C₁₆H₄₀As₂N₂Se₆ [P1̄, #2]
functional: r2SCAN+rVV10 shifted to the HSE06 gap
direct absorption onset at α = 1 μm⁻¹: 3.08 eV
theoretical excess of the optical onset over the energy gap: 0.07 eV
direct absorption onset at α = 10 μm⁻¹: 3.16 eV
absorption coefficient at 589 nm from direct transitions: 0.00 per μm
ideal PCE at 0.5 μm absorber thickness (direct transitions only): 3.8 %

titanium niobium phosphate [R3c, #161]
functional: r2SCAN shifted to the HSE06 gap
direct absorption onset at α = 1 μm⁻¹: 4.63 eV
theoretical excess of the optical onset over the energy gap: 0.09 eV
direct absorption onset at α = 10 μm⁻¹: 4.82 eV
absorption coefficient at 589 nm from direct transitions: 0.00 per μm
ideal PCE at 0.5 μm absorber thickness (direct transitions only): 0.0 %

AgCoAsO4 [I-4]
functional: r2SCAN+U shifted to the HSE06 gap
direct absorption onset at α = 1 μm⁻¹: 3.51 eV
theoretical excess of the optical onset over the energy gap: 0.76 eV
direct absorption onset at α = 10 μm⁻¹: 4.92 eV
absorption coefficient at 589 nm from direct transitions: 0.00 per μm
ideal PCE at 0.5 μm absorber thickness (direct transitions only): 1.3 %

GaSnF₅ [Immm, #71]
functional: r2SCAN shifted to the HSE06 gap
direct absorption onset at α = 1 μm⁻¹: 5.36 eV
theoretical excess of the optical onset over the energy gap: 1.04 eV
direct absorption onset at α = 10 μm⁻¹: 5.42 eV
absorption coefficient at 589 nm from direct transitions: 0.00 per μm
ideal PCE at 0.5 μm absorber thickness (direct transitions only): 0.0 %

BiNiIO₆ [P3̄1c, #163]
functional: r2SCAN shifted to the HSE06 gap
direct absorption onset at α = 1 μm⁻¹: 3.24 eV
theoretical excess of the optical onset over the energy gap: 0.25 eV
direct absorption onset at α = 10 μm⁻¹: 3.51 eV
absorption coefficient at 589 nm from direct transitions: 0.00 per μm
ideal PCE at 0.5 μm absorber thickness (direct transitions only): 2.4 %

K₃WF₇ [Cm, #8]
functional: r2SCAN+U shifted to the HSE06 gap
direct absorption onset at α = 1 μm⁻¹: 7.17 eV
theoretical excess of the optical onset over the energy gap: 3.35 eV
direct absorption onset at α = 10 μm⁻¹: 8.08 eV
absorption coefficient at 589 nm from direct transitions: 0.00 per μm
ideal PCE at 0.5 μm absorber thickness (direct transitions only): 0.0 %

NaAcF₄ [P4/mmm, #123]
functional: r2SCAN shifted to the HSE06 gap
direct absorption onset at α = 1 μm⁻¹: 8.76 eV
theoretical excess of the optical onset over the energy gap: 0.34 eV
direct absorption onset at α = 10 μm⁻¹: 9.41 eV
absorption coefficient at 589 nm from direct transitions: 0.00 per μm
ideal PCE at 0.5 μm absorber thickness (direct transitions only): 0.0 %

K₂UO₃S [Immm, #71]
functional: r2SCAN shifted to the HSE06 gap + SOC
direct absorption onset at α = 1 μm⁻¹: 2.82 eV
theoretical excess of the optical onset over the energy gap: 0.24 eV
direct absorption onset at α = 10 μm⁻¹: 2.99 eV
absorption coefficient at 589 nm from direct transitions: 0.00 per μm
ideal PCE at 0.5 μm absorber thickness (direct transitions only): 6.0 %

YAc(BO₃)₂ [C2/c, #15]
functional: r2SCAN shifted to the HSE06 gap
direct absorption onset at α = 1 μm⁻¹: 7.16 eV
theoretical excess of the optical onset over the energy gap: 0.69 eV
direct absorption onset at α = 10 μm⁻¹: 7.76 eV
absorption coefficient at 589 nm from direct transitions: 0.00 per μm
ideal PCE at 0.5 μm absorber thickness (direct transitions only): 0.0 %

CaNpCl6 [C2/m]
functional: r2SCAN+rVV10 shifted to the HSE06 gap
direct absorption onset at α = 1 μm⁻¹: 4.53 eV
theoretical excess of the optical onset over the energy gap: 0.96 eV
direct absorption onset at α = 10 μm⁻¹: 4.63 eV
absorption coefficient at 589 nm from direct transitions: 0.00 per μm
ideal PCE at 0.5 μm absorber thickness (direct transitions only): 0.3 %

Rb5PuO6 [C2/m]
functional: r2SCAN shifted to the HSE06 gap
direct absorption onset at α = 1 μm⁻¹: 3.52 eV
theoretical excess of the optical onset over the energy gap: 0.06 eV
direct absorption onset at α = 10 μm⁻¹: 3.58 eV
absorption coefficient at 589 nm from direct transitions: 0.00 per μm
ideal PCE at 0.5 μm absorber thickness (direct transitions only): 1.2 %

KCoC₄O₄ [C2/c, #15]
functional: r2SCAN shifted to the HSE06 gap
direct absorption onset at α = 1 μm⁻¹: 5.00 eV
theoretical excess of the optical onset over the energy gap: 0.01 eV
direct absorption onset at α = 10 μm⁻¹: 5.05 eV
absorption coefficient at 589 nm from direct transitions: 0.00 per μm
ideal PCE at 0.5 μm absorber thickness (direct transitions only): 0.0 %

NaTi₂V₃O₁₂ [R3̄c, #167]
functional: r2SCAN shifted to the HSE06 gap
direct absorption onset at α = 1 μm⁻¹: 3.89 eV
theoretical excess of the optical onset over the energy gap: 0.30 eV
direct absorption onset at α = 10 μm⁻¹: 4.26 eV
absorption coefficient at 589 nm from direct transitions: 0.00 per μm
ideal PCE at 0.5 μm absorber thickness (direct transitions only): 0.2 %

C13H19F2NO5 [P-1]
functional: r2SCAN+rVV10 shifted to the HSE06 gap
direct absorption onset at α = 1 μm⁻¹: 4.27 eV
theoretical excess of the optical onset over the energy gap: 0.03 eV
direct absorption onset at α = 10 μm⁻¹: 4.27 eV
absorption coefficient at 589 nm from direct transitions: 0.00 per μm
ideal PCE at 0.5 μm absorber thickness (direct transitions only): 0.0 %

Cs₂TaClF₆ [C2/m, #12]
functional: r2SCAN shifted to the HSE06 gap
direct absorption onset at α = 1 μm⁻¹: 4.65 eV
theoretical excess of the optical onset over the energy gap: 0.01 eV
direct absorption onset at α = 10 μm⁻¹: 7.94 eV
absorption coefficient at 589 nm from direct transitions: 0.00 per μm
ideal PCE at 0.5 μm absorber thickness (direct transitions only): 0.0 %

C10H11BrN3O3Re [P-1]
functional: r2SCAN+rVV10 shifted to the HSE06 gap
direct absorption onset at α = 1 μm⁻¹: 4.48 eV
theoretical excess of the optical onset over the energy gap: 0.07 eV
direct absorption onset at α = 10 μm⁻¹: 4.57 eV
absorption coefficient at 589 nm from direct transitions: 0.00 per μm
ideal PCE at 0.5 μm absorber thickness (direct transitions only): 0.0 %

(N₂H₅)₄(P₄O₁₂) [P1̄, #2]
functional: r2SCAN+rVV10 shifted to the HSE06 gap
direct absorption onset at α = 1 μm⁻¹: 7.53 eV
theoretical excess of the optical onset over the energy gap: 0.59 eV
direct absorption onset at α = 10 μm⁻¹: 8.79 eV
absorption coefficient at 589 nm from direct transitions: 0.00 per μm
ideal PCE at 0.5 μm absorber thickness (direct transitions only): 0.0 %

C₁₂H₈CoN₁₀ [C2/m, #12]
functional: r2SCAN+rVV10 shifted to the HSE06 gap
direct absorption onset at α = 1 μm⁻¹: 3.72 eV
theoretical excess of the optical onset over the energy gap: 0.67 eV
direct absorption onset at α = 10 μm⁻¹: 3.83 eV
absorption coefficient at 589 nm from direct transitions: 0.00 per μm
ideal PCE at 0.5 μm absorber thickness (direct transitions only): 1.1 %

RbK₃Na₂Cl₆ [C2/m, #12]
functional: r2SCAN+rVV10 shifted to the HSE06 gap
direct absorption onset at α = 1 μm⁻¹: 6.40 eV
theoretical excess of the optical onset over the energy gap: 0.02 eV
direct absorption onset at α = 10 μm⁻¹: 7.10 eV
absorption coefficient at 589 nm from direct transitions: 0.00 per μm
ideal PCE at 0.5 μm absorber thickness (direct transitions only): 0.0 %

Pr₂(C₂O₄)₃·6H₂O [P2₁/c, #14]
functional: r2SCAN+rVV10 shifted to the HSE06 gap
remark: 4f levels left out
direct absorption onset at α = 1 μm⁻¹: 5.54 eV
theoretical excess of the optical onset over the energy gap: 0.28 eV
direct absorption onset at α = 10 μm⁻¹: 6.29 eV
absorption coefficient at 589 nm from direct transitions: 0.00 per μm
ideal PCE at 0.5 μm absorber thickness (direct transitions only): 0.0 %

CaBiO2F [P21/m]
functional: r2SCAN shifted to the HSE06 gap
direct absorption onset at α = 1 μm⁻¹: 4.06 eV
theoretical excess of the optical onset over the energy gap: 0.55 eV
direct absorption onset at α = 10 μm⁻¹: 4.13 eV
absorption coefficient at 589 nm from direct transitions: 0.00 per μm
ideal PCE at 0.5 μm absorber thickness (direct transitions only): 0.0 %

Rb₂NaTl₃Cl₆ [C2/m, #12]
functional: r2SCAN+rVV10 shifted to the HSE06 gap
direct absorption onset at α = 1 μm⁻¹: 4.63 eV
theoretical excess of the optical onset over the energy gap: 0.15 eV
direct absorption onset at α = 10 μm⁻¹: 5.12 eV
absorption coefficient at 589 nm from direct transitions: 0.00 per μm
ideal PCE at 0.5 μm absorber thickness (direct transitions only): 0.0 %

C₉H₁₂ClN₃O₄ [P1̄, #2]
functional: r2SCAN+rVV10 shifted to the HSE06 gap
direct absorption onset at α = 1 μm⁻¹: 3.39 eV
theoretical excess of the optical onset over the energy gap: 0.15 eV
direct absorption onset at α = 10 μm⁻¹: 3.43 eV
absorption coefficient at 589 nm from direct transitions: 0.00 per μm
ideal PCE at 0.5 μm absorber thickness (direct transitions only): 1.7 %

sodium hexabromorhenate(IV) [R3̄, #148]
functional: r2SCAN+rVV10 shifted to the HSE06 gap
direct absorption onset at α = 1 μm⁻¹: 2.94 eV
theoretical excess of the optical onset over the energy gap: 0.18 eV
direct absorption onset at α = 10 μm⁻¹: 3.12 eV
absorption coefficient at 589 nm from direct transitions: 0.00 per μm
ideal PCE at 0.5 μm absorber thickness (direct transitions only): 4.5 %